DFT results

bare WC(0001), ending in W versus amorphous SiO2 with 4.1 OH per nm², initial uptake of HfCl4 with no inhibitor, 10 Pa precursor partial pressure by transition-state theory on r²SCAN+rVV10 (no better than guessing on published processes) (remark: this method missed its lab check on sticking probabilities; first steps on ideal surfaces, not a film's selectivity; one patch of a glass that a learned potential made; the slab has a lower form; this approach missed its lab check on selectivity; uptake on WC(0001) may be too high) => log10 of the uptake rate on WC(0001) over that on SiO2 (150 °C) 0.0, log10 of the uptake rate on WC(0001) over that on SiO2 (250 °C) 0.0, log10 of the uptake rate on WC(0001) over that on SiO2 (350 °C) 0.0